We ran DFT-r2SCAN on kyawthuite (BiSbO4) and found that its cohesive energy is 4.21 eV per atom. We ran r²SCAN+rVV10 on defect chalcopyrite CdGa2S4 (space group No. 82) and found that its cohesive energy is 3.66 eV per atom. When Y5Si3 (space group P63/mcm) is calculated with DFT-r2SCAN, the cohesive energy is 5.12 eV per atom. When YAu3 (space group Pmmn) is calculated with DFT-r2SCAN, the cohesive energy is 4.36 eV per atom. When anatase TiO2 is calculated with r²SCAN+rVV10, the cohesive energy is 6.91 eV per atom. In experiments on it, the cohesive energy is 6.5625 eV per atom (anatase, 0 K). We ran DFT-r2SCAN on Sc2Co (space group No. 140) and found that its cohesive energy is 4.38 eV per atom. When L12 LuPt3 (space group Pm-3m) is calculated with r²SCAN+rVV10, the cohesive energy is 6.86 eV per atom. We ran DFT-r2SCAN on Sb5O7I (space group P21/c) and found that its cohesive energy is 3.91 eV per atom. We ran r²SCAN+rVV10 on cubic Laves phase CaAl2 and found that its cohesive energy is 3.60 eV per atom. We ran DFT-r2SCAN on crednerite (CuMnO2) and found that its cohesive energy is 4.72 eV per atom. We ran DFT-r2SCAN on NaCl-type LaS and found that its cohesive energy is 5.88 eV per atom. As measured, it has a cohesive energy of 281.16 kcal/mol, or 6.0961 eV per atom. When ScPd (space group No. 221) is calculated with r²SCAN+rVV10, the cohesive energy is 5.23 eV per atom.